GdPuSe2 [R-3m] by r²SCAN+rVV10 => volume 24.8 Å³ per atom
(ClO2)NbF6 [Pmmn, orthorhombic] by r²SCAN+rVV10 => volume 14.2 Å³ per atom
Fr3TeSe [P-6, hexagonal] by r²SCAN+rVV10 => volume 49.2 Å³ per atom
FrK2Sb [Fm-3m, cubic] by r²SCAN+rVV10 => volume 40.1 Å³ per atom
Y6As5S [C2/m, monoclinic] by r²SCAN => volume 24.1 Å³ per atom
LiRh2Ga [Fm-3m, cubic] by r²SCAN => volume 12.8 Å³ per atom
MgZrNi2Sb2 [I-42d] by r²SCAN => volume 18.7 Å³ per atom
La2Ru12As7 [P-6, hexagonal] by r²SCAN => volume 15.9 Å³ per atom
Ta3Au2 [I4/mmm] by r²SCAN => volume 17.6 Å³ per atom
LaCuZnFeO6 [Pc, monoclinic] by r²SCAN+U => volume 11.1 Å³ per atom
Os2NBr8 [P-1, triclinic] by r²SCAN+rVV10 => volume 26.8 Å³ per atom
Tl2CdMnF6 [Fm-3m, cubic] by r²SCAN+U => volume 16.2 Å³ per atom
FeCoB2 [Pmn21, orthorhombic] by r²SCAN => volume 7.8 Å³ per atom
SmMo2SbO9 [C2/c, monoclinic] by r²SCAN => volume 16.2 Å³ per atom
La2Pd3Ga4Ge [P-4m2, tetragonal] by r²SCAN => volume 19.8 Å³ per atom
La6PdGa2 [P-62m, hexagonal] by r²SCAN => volume 29.7 Å³ per atom